{"formula": "cubic perovskite RbZnF3", "sg": "Pm-3m", "xc": "r2SCAN+D3(BJ)", "remark": "doubtful", "hole mass (harmonic mean over directions) [m_e]": 1.211}
{"formula": "LaYAl2O6", "sg": "I-42m", "case": "+0.8% uniaxial strain along [100]", "xc": "PBEsol", "hole mass (harmonic mean over directions) [m_e]": 1.089, "energy relative to the unstrained cell [meV/atom]": 0.642, "uniaxial stress, positive in tension [GPa]": 2.381}
{"formula": "PbTiO2Te", "sg": "P4mm", "xc": "WC", "hole mass (harmonic mean over directions) [m_e]": 0.484}
{"formula": "W2Mo2S3Te5", "sg": "Pm", "case": "-1.5% uniaxial strain along [100]", "xc": "optB88-vdW", "hole mass (harmonic mean over directions) [m_e]": 2.238, "energy relative to the unstrained cell [meV/atom]": 2.298, "uniaxial stress, positive in tension [GPa]": -2.035}
{"formula": "Li2PdH4", "sg": "I4/mmm", "xc": "PBE", "remark": "doubtful", "hole mass (harmonic mean over directions) [m_e]": 1.283}
{"formula": "Ag6SiMoO8", "sg": "R3", "xc": "PBE", "remark": "doubtful", "hole mass (harmonic mean over directions) [m_e]": 3.836}
{"formula": "Mg3CdZn4O8", "sg": "Pm", "xc": "PBE", "hole mass (harmonic mean over directions) [m_e]": 0.797}
{"formula": "TlCl (thallium chloride)", "sg": "Pm-3m", "lab value": "hole mass = 0.58 m_e (CsCl structure, along parallel, polaron mass, X point)", "xc": "MS2", "hole mass (harmonic mean over directions) [m_e]": 0.392}
{"formula": "Pb3Ge3WO12", "sg": "R3", "case": "+2% biaxial strain in the (0001) plane", "xc": "PBEsol", "remark": "doubtful", "hole mass (harmonic mean over directions) [m_e]": 3.807}
{"formula": "Sc2YAlO6", "sg": "P-6m2", "xc": "r2SCAN", "remark": "doubtful", "hole mass (harmonic mean over directions) [m_e]": 2.982}
{"formula": "ordered ZnS0.5Se0.5", "sg": "P3m1", "xc": "PBEsol", "hole mass (harmonic mean over directions) [m_e]": 0.335}
{"formula": "CsScMo2O8 (cesium scandium molybdate)", "sg": "P-3m1", "xc": "r2SCAN", "remark": "doubtful", "hole mass (harmonic mean over directions) [m_e]": 3.497}
{"formula": "K2SnGeCl6", "sg": "Pm", "case": "+0.75% biaxial strain in the (100) plane", "xc": "LDA", "remark": "doubtful", "hole mass (harmonic mean over directions) [m_e]": 1.003}
{"formula": "GeSi2N4", "sg": "Cc", "xc": "PBEsol", "remark": "doubtful", "hole mass (harmonic mean over directions) [m_e]": 1.361}
{"formula": "Ge6SeTe5", "sg": "Cm", "case": "+1% biaxial strain in the (001) plane", "xc": "LDA", "hole mass (harmonic mean over directions) [m_e]": 0.166, "energy relative to the unstrained cell [meV/atom]": 1.157, "mean in-plane stress, positive in tension [GPa]": 0.729}
{"formula": "NbO2F (niobium dioxyfluoride)", "sg": "Amm2", "xc": "PBEsol", "remark": "doubtful", "hole mass (harmonic mean over directions) [m_e]": 2.485}
{"formula": "Cs3LaBr6", "sg": "Fm-3m", "case": "on the lattice of Cs3YBr6", "xc": "PBEsol", "remark": "doubtful", "hole mass (harmonic mean over directions) [m_e]": 2.229}
{"formula": "InI (indium(I) iodide)", "case": "2D slab", "xc": "r2SCAN", "hole mass (harmonic mean over directions) [m_e]": 0.336, "mean in-plane Young's modulus of the sheet [N/m]": 11.86}
{"formula": "YAl4N5", "sg": "R-3m", "xc": "PBEsol", "hole mass (harmonic mean over directions) [m_e]": 0.431}
{"formula": "Sc2InGaO6", "sg": "P-3m1", "xc": "PBEsol", "hole mass (harmonic mean over directions) [m_e]": 0.679}
{"formula": "YScGa4N6", "sg": "Cm", "case": "-1.2% biaxial strain in the (001) plane", "xc": "PBE", "hole mass (harmonic mean over directions) [m_e]": 1.395, "energy relative to the unstrained cell [meV/atom]": 3.543, "mean in-plane stress, positive in tension [GPa]": -3.349}
{"formula": "Sn3GeO8", "sg": "C2/m", "case": "+4.5% biaxial strain in the (010) plane, other dimensions held", "xc": "PBEsol", "remark": "doubtful: the gap is so narrow that the bands may be inverted", "hole mass (harmonic mean over directions) [m_e]": 1.567}
{"formula": "ZrSn4S8Se2", "sg": "P3m1", "case": "+1.5% biaxial strain in the (0001) plane, other dimensions held", "xc": "r2SCAN+rVV10", "hole mass (harmonic mean over directions) [m_e]": 0.782}
{"formula": "BaNCTeCl", "sg": "P2_1/m", "xc": "mBJ", "remark": "doubtful", "hole mass (harmonic mean over directions) [m_e]": 2.041}
{"formula": "InAlS3", "sg": "Cm", "xc": "PBE+D3(BJ)", "hole mass (harmonic mean over directions) [m_e]": 0.795}
{"formula": "WPbSi2O8", "sg": "Pm", "xc": "r2SCAN", "hole mass (harmonic mean over directions) [m_e]": 0.833}
{"formula": "cubic cesium antimonide", "xc": "PBEsol", "hole mass (harmonic mean over directions) [m_e]": 0.740}
{"formula": "Sc4AlGaN6", "sg": "C2/m", "case": "+2.4% biaxial strain in the (001) plane", "xc": "r2SCAN", "hole mass (harmonic mean over directions) [m_e]": 0.448, "energy relative to the unstrained cell [meV/atom]": 18.99, "mean in-plane stress, positive in tension [GPa]": 11.48}
{"formula": "ordered GaSe0.5S0.5", "sg": "P3m1", "case": "+3% uniaxial strain along [1-100]", "xc": "LDA", "hole mass (harmonic mean over directions) [m_e]": 0.217}
{"formula": "GeSi5C6", "sg": "P3m1", "case": "on the lattice of SnSi5C6", "xc": "optB86b-vdW", "hole mass (harmonic mean over directions) [m_e]": 0.587}
{"formula": "NaO", "sg": "Immm", "case": "-2.4% biaxial strain in the (010) plane", "xc": "PBE", "hole mass (harmonic mean over directions) [m_e]": 2.790, "energy relative to the unstrained cell [meV/atom]": 5.361, "mean in-plane stress, positive in tension [GPa]": -2.488}
{"formula": "Sr2PtTeO6", "sg": "I4/m", "xc": "PW91+U", "remark": "doubtful: the gap is so narrow that the bands may be inverted", "hole mass (harmonic mean over directions) [m_e]": 0.051}